| Crystal | System | Method | Remark | Result |
|---|---|---|---|---|
| cyclo[C(CHCH3)CHCHCHCHCH] surface species on ruthenium (0001) | - | RPBE//rev-vdW-DF2 | the same calculation in rev-vdW-DF2 missed its lab check | formation energy w.r.t. CH4(g) + H2(g) 8.13 eV |
| CHC(O)CF(O)O(ads) on Cu(111) | - | RPBE//rev-vdW-DF2 | the same calculation in rev-vdW-DF2 missed its lab check | formation energy w.r.t. CH4(g) + H2O(g) + HF(g) + H2(g) 8.93 eV |
| N on O's site in amorphous InGaZnO4 | at an O site originally bonded to Ga at 1.83 Å, In at 2.11 Å, In at 2.18 Å, In at 2.27 Å, Fermi level at the conduction band minimum, against ½N2 and ½O2 | HISS | a learned potential made the glass; not checked against measurements, and a related check on crystals missed; a single hole may be bound too weakly; one site in one model | E_f (q = 0) 5.23 eV |
| Mo(NH3)(CO)3 on β-Mo2N(001) with both Mo and N atoms in the terminating layer | - | RPBE//rev-vdW-DF2 | the same calculation in rev-vdW-DF2 missed its lab check | E_form (ref. Mo(s), CH4(g), H2O(g), NH3(g), H2(g)) 4.87 eV |
| CH3CHC bound to the silicon-terminated (10-11) face of hexagonal-phase MoSi2 | - | optB88-vdW//rev-vdW-DF2 | the same calculation in rev-vdW-DF2 missed its lab check | formation energy w.r.t. CH4(g) + H2(g) 2.41 eV |
| SiCl2SiCl3 adsorbed on Si-terminated TaSi2(10-12) | - | RPBE//rev-vdW-DF2 | the same calculation in rev-vdW-DF2 missed its lab check | reaction energy to form it from the gases HCl, SiH4 and H2 -3.34 eV |
| oxygen interstitial (O_i) in a-In-Ga-Zn-O with In:Ga:Zn = 2:1:1 | at a site where it rests at charge 0 as a peroxide ion, with O bonded to In at 2.25 Å, In at 2.27 Å, In at 2.28 Å, and O bonded to In at 2.15 Å, In at 2.59 Å, Fermi level at the conduction band minimum, against ½O2 | HSE06 | a learned potential made the glass; not checked against measurements, and a related check on crystals missed; a single hole may be bound too weakly; one site in one model; a lower form of another sort isn't counted | E_f (q = -1) 0.13 eV |
| CH2CHO(ads) on Mo(321) | - | r2SCAN+rVV10//rev-vdW-DF2 | the same calculation in rev-vdW-DF2 missed its lab check | reaction energy to form it from the gases CH4, H2O and H2 0.43 eV |
| V_O in amorphous In-Ga-Zn-O (In:Ga:Zn = 1:3:6 at. ratio) | mean over sites, Fermi level at the conduction band minimum, against ½O2 | HSE06 | a learned potential made the glass; not checked against measurements | E_f (q = +2) 3.88 eV |
| F occupying the oxygen site in amorphous 10:1:1 In-Ga-Zn oxide | fourfold oxygen site, In–O bonds of 2.09, 2.15, 2.26 and 2.42 Å before substitution, εF at the CBM, ½F2 and ½O2 as references | HSE06 | a learned potential made the glass; not checked against measurements; one site in one model | E_f (q = +1) -1.41 eV |
| atomic H adsorbed on Ir(211) precovered with 3.7 O per nm² | 1.09 nm² cell | r2SCAN+rVV10//rev-vdW-DF2 | the same calculation in rev-vdW-DF2 missed its lab check on clean surfaces | formation energy relative to H2(g) -0.56 eV; E_ads − E_ads(clean surface), positive if weaker 0.36 eV |
| CH3CH on Si-terminated Mo3Si(110) | - | RPBE//rev-vdW-DF2 | the same calculation in rev-vdW-DF2 missed its lab check | formation energy w.r.t. CH4(g) + H2(g) 2.15 eV |